monoclinic ZrO2 in P21/c, vanadium substitutional on Zr, charge -2, spin 3/2, about C1 symmetry, nucleus: Zr with 7 O at 2.03 to 2.28 Å, 3.14 Å from the atom with the most spin by PBEsol on HSE06 geometries (remark: hardly checked against measurements for such a metal; the isotropic part is numerically unsure by about 3 MHz; the isotropic part lacks core polarization) -> ⁹¹Zr Fermi contact term A_iso -1.70 MHz
HfZrO4 in Pc, Ga on Hf's site next to Sc on Hf's site, polar orthorhombic phase, Hf and Zr in alternate (001) planes, charge -1, spin 1/2, about C1 symmetry, nucleus: Zr with 7 O at 2.02 to 2.34 Å, 2.34 Å from the atom with the most spin by PBEsol on HSE06 geometries (remark: this charge is never the stable one; the isotropic part is numerically unsure by about 3 MHz; the isotropic part lacks core polarization) -> ⁹¹Zr Fermi contact term A_iso 4.03 MHz